Simulation summary

A Zn atom (bonded to 4 O; 3.79 Å from the defect) at interstitial H (charge -1; as H on metal; nearest metals Zn at 1.6 Å, Zn at 1.8 Å, Zn at 3.0 Å, Zn at 3.0 Å and Zn at 3.2 Å) in a-Ga-Zn-O (cation ratio Ga:Zn = 1:5) was studied in r²SCAN (remark: such values missed their lab check; a learned potential made the glass; usually not the lowest form at this charge), where its QCC C_Q for Zn-67 equals 10.6 MHz and its quadrupolar asymmetry parameter ηQ equals 0.35.
Within r²SCAN, a Zn atom (bonded to 4 O; 3.33 Å from the defect) at an O vacancy (charge +2; the missing O was bonded to 2 In and 2 Zn; nearest metals In at 2.4 Å, In at 2.4 Å, Zn at 2.5 Å, Zn at 2.5 Å and Zn at 2.8 Å) in a-In-Zn-O (cation ratio In:Zn = 1:2) (remark: such values missed their lab check; a learned potential made the glass; includes a lasting rearrangement of the glass) is found to have a QCC C_Q for Zn-67 of 15.7 MHz and a quadrupolar asymmetry parameter ηQ of 0.40.